- Pb4AsI5 (P-1), neutral As interstitial, 30-atom cell, from the pure elements: LDA (remark: doubtful: it includes the strain energy of another functional's geometry) formation energy 0.80 eV
- LaYP₂ (lanthanum yttrium phosphide) (P4/mmm, no. 123), point defect V_{P}⁰ (next to 4 La and 2 Y), supercell size: 32 atoms, reference: pure elements: r2SCAN formation energy 3.35 eV
- W3Si5C8 (Pm), neutral W vacancy (site 1 of 3), 64-atom cell, from the pure elements: HSE06 (remark: doubtful: it includes the strain energy of another functional's geometry) formation energy 1.36 eV
- TiMo5IrAg (Pmm2), neutral Mo vacancy (site 1 of 3), 32-atom cell, from the pure elements: HSE06 (remark: doubtful: it includes the strain energy of another functional's geometry) formation energy 2.21 eV
- In4Sb3Se (I-42m), neutral Se vacancy, 32-atom cell, from the pure elements: r2SCAN+D3(BJ) (remark: doubtful: it includes the strain energy of another functional's geometry) formation energy 1.15 eV
- Hf₄VC₅ (hafnium vanadium carbide) (R3̄m, no. 166), point defect v_{C}⁰ (site 2 of 3), supercell size: 30 atoms, reference: pure elements: r2SCAN formation energy -0.11 eV
- MgZrSi2O7 (C2), neutral Cu interstitial, 33-atom cell, from the pure elements: MS1 (remark: doubtful: it includes the strain energy of another functional's geometry) formation energy 4.76 eV
- Zr₃TiIn₃Se₈ (zirconium titanium indium selenide) (R3̄m, no. 166), point defect V_{In}⁰, supercell size: 30 atoms, reference: pure elements: PBEsol formation energy -0.42 eV
- V3Te2 (I4/mmm), neutral V vacancy (9-fold site), 25-atom cell, Te-rich: SOGGA (remark: doubtful: it includes the strain energy of another functional's geometry) formation energy 1.55 eV
- ZrTa₃Al₂C₂ (zirconium tantalum aluminum carbide) (P3m1, no. 156), point defect V_{Zr}⁰, supercell size: 32 atoms, reference: pure elements: r2SCAN formation energy 4.29 eV
- CsNaTlBi (R3m), neutral Tl interstitial, 32-atom cell, from the pure elements: r2SCAN+D4 (remark: doubtful: it includes the strain energy of another functional's geometry) formation energy 0.88 eV
- Nb4Co5Sb5 (I-4), neutral Co vacancy (7-fold site), 28-atom cell, from the pure elements: MACE-MPA-0+D3(BJ) (machine-learned potential) formation energy 1.52 eV
- YMnRuC2 (I-4m2), neutral Mn vacancy, 25-atom cell, from the pure elements: r2SCAN (remark: doubtful: it relaxed to a cell whose proportions differ from the given one's by over 8%) formation energy 0.01 eV
- TaNb₆C₃N₄ (Cm, no. 8), point defect Bᵢ⁰, supercell size: 42 atoms, reference: pure elements: HSE06 (remark: doubtful: it includes the strain energy of another functional's geometry) formation energy -2.44 eV
- Mo₂CrPtN (molybdenum chromium platinum nitride) (P4/mmm, no. 123), point defect V_{N}⁰, supercell size: 30 atoms, reference: pure elements: r2SCAN+rVV10 (remark: doubtful: it includes the strain energy of another functional's geometry) formation energy 1.65 eV
- TaMo₃CN₃ (P3m1, no. 156), point defect V_{N}⁰ (site 1 of 3), supercell size: 32 atoms, reference: pure elements: MACE-MPA-0 (machine-learned potential) formation energy 1.17 eV